First-principles data

PBE run on Li2S3 (Cmc21) finished: electron band mass = 0.61 mₑ
r2SCAN run on TlPbI₃ (No. 63), (110)-oriented surface, 8.7 Å film finished: VBM depth below vacuum = 6.20 eV
HSE03 run on BeSiP₂, (11-20) thin film, about 11 Å thick (on the ordered crystal's own axes), with Sb for the outermost P finished: VBM depth below vacuum = 5.25 eV
PBE+D3 run on BiSb₃Te₆ (No. 6), 2D sheet, 1 layer finished: VBM depth below vacuum = 5.02 eV
MACE-MPA-0 (machine-learned potential) run on Al2GaBNP3 (Amm2) finished: polycrystalline shear modulus in the Voigt-Reuss-Hill approximation = 41.15 GPa, Hill Young's modulus EH = 105.8 GPa, maximum zone-centre phonon frequency ω_max of the modelled cell = 486.1 1/cm, excess enthalpy over a mechanical mixture of Amm2 Ga₃BNP₃ and Amm2 Al₃BNP₃ = 30.45 meV/atom, Poisson's ratio νH in the Hill approximation = 0.285, empirical-model Hv = 6.214 GPa
PET-OMat-S (machine-learned potential) run on zinc-blende ScN (No. 216), neutral N vacancy defect, 32-atom cell, N-rich finished: formation energy E_f = 3.53 eV
PBEsol run on TlYS₂ (No. 166), neutral Y-on-Tl antisite defect, 28-atom cell, from the pure elements finished: formation energy E_f = -0.65 eV
PBE run on W₂MoGe₃Si₃ (No. 8), (010)-oriented surface, 9.3 Å film finished: WF = 4.39 eV